First-principles data

OH-terminated amorphous SiO$_{2}$ (4.1 OH nm⁻²), surface Si atom (bonded to 4 O, and to N of the adsorbate; 1.4 Å below the adsorbate-free surface's top heavy atom) beside intact adsorbed Zr(NMe2)4, at a coverage of 0.69/nm² / r²SCAN+rVV10 (remark: one small patch, and a learned potential made the glass; the surface is metastable, as it has a lower form; at best metastable, as a reacted form is lower) / shortest Si–O bond 1.65 Å / max. Si-O bond distance 1.84 Å / r(Si_surf–N_ads) 1.93 Å